Simulation summary

[a dielectric-dependent hybrid+SOC] KTaO3/LaGaO3 on KTaO3(001): hole barrier from KTaO3 into LaGaO3 = -0.059 eV, calculated E_g(KTaO3) = 3.775 eV, calculated E_g(LaGaO3) = 5.462 eV
[HSE06+SOC] GaSb/ZnTe on GaSb(110): hole barrier from GaSb into ZnTe = 0.782 eV, calculated E_g(GaSb) = 0.593 eV, calculated E_g(ZnTe) = 1.953 eV; vs experimental value: the interface of GaSb with ZnTe: valence band offset 0.34 eV (GaSb's edge is the higher, (110) face, crystalline ZnTe on GaSb(110), photoemission)